[DFT (r2SCAN)] tetragonal Sr₂Cu₃ZnGe₄ (P4̄m2): reflectivity at 450 nm = 38 %, reflectivity at 550 nm = 40 %, reflectivity at 633 nm = 53 %, reflectivity at 650 nm = 57 %
[DFT (r2SCAN)] tetragonal Ba₂PdPt₃As₄ (P4̄m2): reflectivity at 450 nm = 31 %, reflectivity at 550 nm = 42 %, reflectivity at 633 nm = 53 %, reflectivity at 650 nm = 55 %
[DFT (r2SCAN)] monoclinic YPdAl₃ (P2₁/m): reflectivity at 450 nm = 51 %, reflectivity at 550 nm = 57 %, reflectivity at 633 nm = 57 %, reflectivity at 650 nm = 56 %
[DFT (r2SCAN)] rhombohedral Sr₂Pt₆SiAs (R3̄m): reflectivity at 450 nm = 48 %, reflectivity at 550 nm = 47 %, reflectivity at 633 nm = 49 %, reflectivity at 650 nm = 49 %
[DFT (r2SCAN)] tetragonal Sr₂PdAlO₆ (I4/m): reflectivity at 450 nm = 28 %, reflectivity at 550 nm = 25 %, reflectivity at 633 nm = 20 %, reflectivity at 650 nm = 19 %
[DFT (r2SCAN)] orthorhombic Ag₂Au₅Al (Pbam): reflectivity at 450 nm = 60 %, reflectivity at 550 nm = 72 %, reflectivity at 633 nm = 77 %, reflectivity at 650 nm = 78 %
[r²SCAN+rVV10] rhombohedral La₈PSe₄S₃ (R3̄m): reflectivity at 450 nm = 17 %, reflectivity at 550 nm = 11 %, reflectivity at 633 nm = 36 %, reflectivity at 650 nm = 44 %
[r²SCAN+rVV10] Sb3As2 (R-3m): reflectivity at 450 nm = 92 %, reflectivity at 550 nm = 93 %, reflectivity at 633 nm = 93 %, reflectivity at 650 nm = 93 %
[DFT (r2SCAN)] monoclinic Sc₃Hf₂NbN₆ (C2/m): reflectivity at 450 nm = 22 %, reflectivity at 550 nm = 65 %, reflectivity at 633 nm = 75 %, reflectivity at 650 nm = 76 %
[DFT (r2SCAN)] tetragonal ordered Hf₀.₂₅Zr₀.₇₅Zn (P4/mmm): reflectivity at 450 nm = 53 %, reflectivity at 550 nm = 57 %, reflectivity at 633 nm = 55 %, reflectivity at 650 nm = 54 %
[DFT (r2SCAN)] tetragonal CaY₃Zn₄ (P4/mmm): reflectivity at 450 nm = 50 %, reflectivity at 550 nm = 49 %, reflectivity at 633 nm = 49 %, reflectivity at 650 nm = 49 %
[DFT (r2SCAN)] rhombohedral ScTiP₂ (R3̄m): reflectivity at 450 nm = 42 %, reflectivity at 550 nm = 41 %, reflectivity at 633 nm = 43 %, reflectivity at 650 nm = 42 %